Calculated properties

cubic diamond (carbon), Al_{C}-V_{C} associate, net magnetization 0 μB (q = +1), 1 μB (q = 0) / r²SCAN (remark: this method missed its lab check) / E(+/0) - E_VBM 0.32 eV / E_CBM - E(+/0) 4.04 eV
bixbyite indium(III) oxide, Co_{In} center, 6-fold O-coordinated In site, mean distance 2.18 Å, total magnetic moment 3 μB for q = +1 and 4 μB for q = 0, metastable configuration for q = +1 / DD-r2SCAN / E(+/0) - E_VBM 0.75 eV / E_CBM - E(+/0) 2.77 eV
rhombohedral yttrium oxyfluoride (R-3m), Au_{Y} center / DD-RSH-CAM (remark: spin-orbit coupling matters here, and is left out; less sure for a partly filled d or f shell; the host's gap may be too wide) / E(0/-) - E_VBM 3.88 eV / E_CBM - E(0/-) 4.64 eV / E(-/2-) - E_VBM 4.32 eV / E_CBM - E(-/2-) 4.20 eV / E(2-/4-) - E_VBM 6.60 eV / E_CBM - E(2-/4-) 1.92 eV
cubic ordered In0.25Al0.75As (P-43m), Ge_{As} center, ordered phase of the alloy / r2SCAN with HSE06 band edges (remark: this method missed its lab check) / E(0/-) - E_VBM 0.49 eV / E_CBM - E(0/-) 1.66 eV
amorphous SiO2 with one OH group to six Si, containing one interstitial Ge atom, energetically preferred site of each cell, arithmetic mean over cells / r2SCAN+rVV10 on r2SCAN geometries (remark: not checked against measurements; the glass is a bond-switching model) / E(2+/0) - E_VBM 2.16 eV
interstitial O in amorphous Ga-Zn-O with an Ga/Zn atomic ratio of 2/1, site average / HSE (remark: a learned potential made the glass; not checked against measurements, and a related check on crystals missed) / E(0/2-) - E_VBM 1.45 eV
silicon substituting for germanium in a free-standing black-phosphorus-like puckered GeS monolayer / r2SCAN+rVV10+SOC (remark: such values missed their lab check) / E(2+/+) - E_VBM -1.08 eV / E_CBM - E(2+/+) 3.04 eV / position of the +2/+1 defect transition level relative to E_vac -6.42 eV / E(+/0) - E_VBM -0.06 eV / E_CBM - E(+/0) 2.01 eV / position of the +1/0 defect transition level relative to E_vac -5.39 eV
diamond cubic silicon, C_{Si}-F_{i} associate, net spin moment: 1 μB for charge 0, 0 μB for charge -1, metastable defect configuration for charge -1 / HISS (remark: one charge is never the lowest (negative U); one charge would lose its carrier to a band; this method missed its lab check) / E(0/-) - E_VBM 1.55 eV / E_CBM - E(0/-) -0.13 eV
monoclinic zirconium dioxide (P2_1/c), As_{O} center, 4e site, 3 Zr + 1 O neighbors, mean distance 2.21 Å / r2SCAN with HSE06 band edges (remark: an unsure finite-size correction; the host's gap may be too narrow; this method missed its lab check) / E(7+/5+) - E_VBM 1.04 eV / E_CBM - E(7+/5+) 4.17 eV
GaAl7N8 (Cm), Bi on Al's site, an ordered alloy, on the 4b site with 4 N neighbours at a mean 1.89 Å / DD-RSH-CAM (remark: spin-orbit coupling matters here, and is left out; a charge may not be stable) / E(0/-) - E_VBM 5.25 eV / E_CBM - E(0/-) 0.73 eV / E(-/2-) - E_VBM 5.47 eV / E_CBM - E(-/2-) 0.51 eV
GaAlSb2 (P-4m2), Fe on Ga's site, an ordered alloy / r2SCAN+rVV10 with HSE06 band edges (remark: spin-orbit coupling matters here, and is left out; less sure for a partly filled d or f shell; this method missed its lab check) / E(0/-) - E_VBM 0.52 eV / E_CBM - E(0/-) 0.57 eV
tetragonal hafnia, Ir_{Hf} center / DD-RSH-CAM (remark: spin-orbit coupling matters here, and is left out; less sure for a partly filled d or f shell; an unsure finite-size correction) / E(7+/6+) - E_VBM 1.16 eV / E_CBM - E(7+/6+) 6.18 eV
wurtzite GaN (P63mc), Be on Ga's site next to Zn on Ga's site, in its lowest form at each charge / HSE (remark: the pair may not be bound; not checked against measurements) / E(-/2-) - E_VBM 1.09 eV / ∂(ε(-1/-2) − E_VBM)/∂P -1 meV/GPa / pressure coefficient of E_C − ε(-1/-2) 39 meV/GPa
ZB gallium(III) arsenide, O_{As}-H_{i} associate, net magnetization 0 μB (q = +2), 1 μB (q = +1) / HSE (remark: one charge is never the lowest (negative U)) / E(2+/+) - E_VBM 0.57 eV / E_CBM - E(2+/+) 0.78 eV
tetragonal stannous oxide, Ru_{i} center / HSE (remark: an unsure finite-size correction; a lower state may be missing; less sure for a partly filled d or f shell; a charge may not be stable; this method missed its lab check) / E(2+/+) - E_VBM 0.18 eV / E_CBM - E(2+/+) 0.15 eV / E_CBM - E(+/0) 0.01 eV
substitutional Ti at the W site in a freestanding 2H-WS2 monolayer under a compressive biaxial strain of 2% / dielectric-dependent range-separated hybrid r2SCAN (remark: depends on the cell's size; such values missed their lab check) / E(+/0) - E_VBM 0.22 eV / E_CBM - E(+/0) 2.90 eV / position of the +1/0 defect transition level relative to E_vac -6.14 eV
4H-silicon carbide, V_{C}-H_{i} associate, at a hexagonal (h) C lattice site, total spin moment 0 μB in the +3 charge state and 1 μB in the +2 charge state, a metastable rather than ground state in the +3 charge state / DD-r2SCAN (remark: one charge is never the lowest (negative U)) / E(3+/2+) - E_VBM 0.93 eV / E_CBM - E(3+/2+) 2.57 eV
cubic Dy2O3 (dysprosia) (Ia-3), K_{Dy} center, at the 8a Wyckoff position with 6 O nearest neighbours, average distance 2.28 Å / HSE (remark: a charge may not be stable; the host's gap may be too narrow; 4f levels left out) / E(0/-) - E_VBM 0.85 eV / E_CBM - E(0/-) 4.61 eV / E(-/2-) - E_VBM 1.06 eV / E_CBM - E(-/2-) 4.40 eV
vacancy of W in free-standing monolayer WSe2 (2H) under 2% biaxial compression / HSE (remark: a charge is only barely stable; such values missed their lab check) / E(+/0) - E_VBM 0.13 eV / E_CBM - E(+/0) 2.02 eV / position of the +1/0 defect transition level relative to E_vac -5.28 eV
ordered Hf0.5Zr0.5O2 (Pc), C_{O}-Ta_{Hf} associate, ordered alloy, ground-state structure in each charge state / HSE (remark: its two charges lie on unlike sites or axes; not checked against measurements) / E(-/3-) - E_VBM 5.22 eV / ∂(ε(-1/-3) − E_VBM)/∂P 22 meV/GPa / pressure coefficient of E_C − ε(-1/-3) -11 meV/GPa
cubic ordered Mg0.75Cd0.25Te (P-43m), C_{Mg} center, ordered phase of the alloy / G0W0 from r2SCAN + r2SCAN+rVV10 relaxation energies (remark: spin-orbit coupling matters here, and is left out; a charge may not be stable; an unsure finite-size correction; the host's gap may be too narrow; not converged with the cell's size; not checked against measurements) / E(2-/3-) - E_VBM 3.30 eV
alpha-quartz silicon dioxide (P3_221), B_{Si}-Cu_{i} associate, net spin moment: 1 μB for charge -1, 0 μB for charge -2, metastable defect configuration for charge -2 / HSE (remark: one charge is never the lowest (negative U)) / E(-/2-) - E_VBM 6.52 eV / E_CBM - E(-/2-) 1.31 eV
rutile germania, Ga_{Ge}-Si_{Ge} associate, most stable configuration of each charge state / HSEsol (remark: one charge would lose its carrier to a band; not checked against measurements) / E(+/0) - E_VBM -0.07 eV / ∂(ε(+1/0) − E_VBM)/∂P -8 meV/GPa / pressure coefficient of E_C − ε(+1/0) 60 meV/GPa
3R-MoS2 (R3m), interstitial Li / HSE06 + a hydrogenic model with r2SCAN's band mass (remark: a lower state may be missing; this method missed its lab check) / E(+/0) - E_VBM 1.22 eV / E_CBM - E(+/0) 0.08 eV
monoclinic arsenic selenide, Ag_{i} center / r2SCAN+rVV10 with HSE06 band edges (remark: a lower state may be missing; less sure for a partly filled d or f shell) / E(+/-) - E_VBM 1.65 eV / E_CBM - E(+/-) 0.35 eV
zircon (ZrSiO4), Er_{Si} center / DD-RSH-CAM (remark: the carriers may be the host's own; a charge may not be stable; this method missed its lab check; 4f levels left out) / E(3+/2+) - E_VBM 1.14 eV / E_CBM - E(3+/2+) 6.86 eV
alpha-aluminum oxide, Mg_{Al}-N_{O} associate, most stable configuration of each charge state / HSE (remark: not checked against measurements) / E(0/-) - E_VBM 1.92 eV / ∂(ε(0/-1) − E_VBM)/∂P -2 meV/GPa / pressure coefficient of E_C − ε(0/-1) 53 meV/GPa
Al4Sb3As (P-43m), Bi on Al's site, an ordered alloy / G0W0 from r2SCAN + r2SCAN+rVV10 relaxation energies (remark: spin-orbit coupling matters here, and is left out; not converged with the cell's size; not checked against measurements) / E(+/0) - E_VBM 0.66 eV
rutile stannic oxide (P4_2/mnm), Au_{Sn} center, net magnetization 1 μB (q = 0), 2 μB (q = -1) / DD-r2SCAN (remark: the spin is unsure) / E(0/-) - E_VBM 2.89 eV / E_CBM - E(0/-) 1.09 eV